First-principles data

Calculations on an isolated slab with 6 metal-atom layers built from bulk P42/nmc Hf<sub>0.5</sub>Zr<sub>0.5</sub>O<sub>2</sub> in the (101) orientation (indexed on a 3.6 × 3.6 × 5.2 Å cell, Hf and Zr in alternate planes, bare, doped with 1 Si for Hf per 45 Å² cell, dopants in the outermost cation layer) with PBEsol on r²SCAN+rVV10 geometries (remark: not checked against measurements; the doped film is only metastable) yield an energy of solution of silicon from α-cristobalite, releasing monoclinic HfO<sub>2</sub> of 0.474 eV per Si and a dopant-induced shift in the vacuum-level step ΔE<sub>vac</sub> (dopant side minus far side) of 0.11 eV.

Calculations on a substrate-free ZrO<sub>2</sub> film 6 cation layers thick, cut parallel to the (-111) plane of the monoclinic P21/c crystal (2×1 cell, bare, 1 Si_Zr per 89 Å² cell, dopants in the second cation layer) with LDA on r²SCAN+rVV10 geometries (remark: not checked against measurements) yield an energy of solution of silicon from α-cristobalite, releasing monoclinic ZrO<sub>2</sub> of 1.864 eV per Si and a dopant-induced shift in the vacuum-level step ΔE<sub>vac</sub> (dopant side minus far side) of -0.06 eV.